SbAgSn2Al2 (P-6m2, No. 187); PBE (remark: doubtful); density of states within about 0.2 eV of the Fermi level: 0.348 states/eV per atom
Fe6GaSn (P4/mmm, No. 123), P = 5 GPa; PBEsol; density of states within about 0.2 eV of the Fermi level: 0.544 states/eV per atom; spin polarisation near the Fermi level: -64.72 %; largest spin moment on one atom: 2.303 μB
Co2Ni2Ag (R-3m, No. 166); RPBE; density of states within about 0.2 eV of the Fermi level: 1.218 states/eV per atom; spin polarisation near the Fermi level: -75.09 %; largest spin moment on one atom: 1.728 μB
YPtMg (P-62m, No. 189); r2SCAN; density of states within about 0.2 eV of the Fermi level: 0.706 states/eV per atom